DFT results

ordered InP0.75As0.25(11-20) surface (R3m), 10.5 Å film by BEEF-vdW -> computed minimum direct band gap 0.991 eV